DFT results

Boltzmann equation in the hybrid HSE06 predicts that ScAlN2 (space group Pmc21) has a share of the lattice thermal conductivity that is tunnelling between modes at 300 K by the Boltzmann equation in HSE06 of 0.00 %, a ratio of the best direction's lattice thermal conductivity to the worst's at 300 K by the Boltzmann equation in HSE06 of 1.53, a lattice thermal conductivity in its worst direction at 300 K by the Boltzmann equation in HSE06 of 40.25 W/(m K), a mean width of the phonons, as a share of their frequency, at 300 K by the Boltzmann equation in HSE06 of 0.60 % and a mean lattice thermal conductivity in HSE06 at 300 K of 53.5 W/(m K).